Formula  Space group  Case  Functional  Remark  Result
Ni₆CoGe₄  No. 156  neutral germanium vacancy (V_{Ge}) (next to 10 Ni), 33-atom simulation cell  GGA-PBEsol  -  density of states within about 0.4 eV of the Fermi level 0.736 states/eV per atom
Ir₃PdYb₂  No. 166  -  r²SCAN  doubtful: two programs disagree under PBEsol  density of states within about 0.4 eV of the Fermi level 0.653 states/eV per atom; energy of mixing from YbIr2 and YbPd2 in the Fd-3m structure 20.71 meV/atom
AlZn₃Ca₂  No. 8  -  HSE  -  density of states within about 0.4 eV of the Fermi level 0.385 states/eV per atom
TaW3S4Se4  Pmm2  neutral Se-on-S antisite (next to 1 Ta and 2 W), 24-atom cell  DFT-LDA  -  density of states within about 0.4 eV of the Fermi level 0.280 states/eV per atom
PtPd₅Y₂Si  No. 8  -  r²SCAN  -  density of states within about 0.4 eV of the Fermi level 0.323 states/eV per atom
ZrNbB2  Amm2  neutral Nb-on-Zr antisite, 28-atom cell  v2-sregTM  -  density of states within about 0.4 eV of the Fermi level 0.369 states/eV per atom
In₃Pd₁₃  No. 38  cadmium on the indium site (Cd_{In}) (next to 1 In and 11 Pd), 1 out of 6  BEEF-vdW  -  density of states within about 0.4 eV of the Fermi level 0.843 states/eV per atom
SnInAg₆  No. 187  neutral tin self-interstitial (Snᵢ), 24-atom simulation cell  mBEEF  doubtful  density of states within about 0.4 eV of the Fermi level 0.260 states/eV per atom
Hf3Pt2PdZnIn2  Cm  neutral Zn-on-Hf antisite (13-fold site), 27-atom cell  vdW-DF2  doubtful: a label or description may not fit the structure that was computed  density of states within about 0.4 eV of the Fermi level 0.467 states/eV per atom
MgAg2AsS4  I-4  Cd substituting for Ag (site 2 of 2), 1 in 8  mBEEF  -  density of states within about 0.4 eV of the Fermi level 0.209 states/eV per atom
Hf4Ru7Si6  Im-3m  neutral Hf vacancy, 34-atom cell  LAK  -  density of states within about 0.4 eV of the Fermi level 0.614 states/eV per atom
T′-La2CuO4  I4/mmm  P substituting for O (4-fold site), 1 in 20  GGA-PBEsol  -  density of states within about 0.4 eV of the Fermi level 0.094 states/eV per atom
Zn₃Zr₃N  No. 227  -  r2SCAN+D3(BJ)-ATM  -  density of states within about 0.4 eV of the Fermi level 0.596 states/eV per atom
Ti3Cu4  I4/mmm  Mg substituting for Ti (10-fold site), 1 in 15  GGA-PBEsol  -  density of states within about 0.4 eV of the Fermi level 0.558 states/eV per atom; net spin moment of the cell 0.000 μB; largest spin moment on one atom 0.000 μB
InCu₆O₈  No. 225  -  GGA-PBEsol  -  density of states within about 0.4 eV of the Fermi level 0.448 states/eV per atom
Pt₄S₅Te₃  No. 6  neutral sulfur vacancy (V_{S}) (site 5 of 5), 24-atom simulation cell  HSE  -  density of states within about 0.4 eV of the Fermi level 0.218 states/eV per atom